compound & functional & remark & ΔG$_{ads}$ (harmonic approximation, 200 °C, 10 Pa) [eV] & ΔG$_{ads}$ (harmonic approximation, 300 °C, 10 Pa) [eV] & ΔG$_{ads}$ (harmonic approximation, 400 °C, 10 Pa) [eV] \\
\hline
Al(CH$_{3}$)$_{3}$ adsorbate on the Al/Ru-terminated RuAl(110) facet & optB88-vdW//rev-vdW-DF2 & the same calculation in rev-vdW-DF2 missed its lab check on binding energies & -0.35 & -0.07 & 0.21 \\
CH$_{2}$NCCH adsorbed on θ-CuAl$_{2}$(101) (Al/Cu-terminated) & optB88-vdW//rev-vdW-DF2 & the same calculation in rev-vdW-DF2 missed its lab check on binding energies & -1.19 & -0.89 & -0.60 \\